DFT results

We ran transition-state theory on rev-vdW-DF2//r²SCAN+rVV10 (no better than guessing on published processes) on the initial uptake of tricarbonyl(cycloheptatriene)molybdenum after the inhibitor butanal (100 Pa; a layer with a one-molecule gap in each cell wherever it stays) on bare TiN(100) versus amorphous Al₂O₃ with 7.2 OH per nm² (precursor at 10 Pa) (remark: this method missed its lab check on sticking probabilities; first steps on ideal surfaces, not a film's selectivity; one patch of a glass that a learned potential made; the limits are for a further step that takes 1 s or no time; the slab has a lower form; this approach missed its lab check on selectivity; uptake on Al2O3 is rough; uptake on TiN(100) is rough) and found that its lower bound of log10 of the TiN(100)-to-Al₂O₃ uptake-rate ratio at 150 °C is -16.2, its lower bound of log10 of the TiN(100)-to-Al₂O₃ uptake-rate ratio at 250 °C is -13.2, its upper bound on log10(r_TiN(100)/r_Al₂O₃) at 150 °C is -15.0 and its upper bound on log10(r_TiN(100)/r_Al₂O₃) at 250 °C is -12.2.